DFT results

- CsPS3 (Immm): r²SCAN formation enthalpy -0.9 eV/atom
- LiGaSTe (Cc): PET-OMAD-S+D3(BJ) (machine-learned potential) formation enthalpy -0.8 eV/atom
- BaGeSi (P-6m2): r²SCAN formation enthalpy -0.4 eV/atom
- IrSnSe4 (iridium tin selenide) (C2/m): r2SCAN+D3(BJ) formation enthalpy -0.4 eV/atom
- Sc4BiSb3 (scandium bismuth antimonide) (Cmmm): MACE-MPA-0 (machine-learned potential) formation enthalpy -0.9 eV/atom
- MgCaTe2 (P4/mmm): PET-OMAD-S+D3(BJ) (machine-learned potential) formation enthalpy -1.2 eV/atom
- Ni3Co2Cu intermetallic (P-3m1): GGA-PBEsol formation enthalpy 0.1 eV/atom
- TiPdGe (titanium palladium germanide) (P-62m): LAK (remark: doubtful: it includes the strain energy of another functional's geometry) formation enthalpy -0.6 eV/atom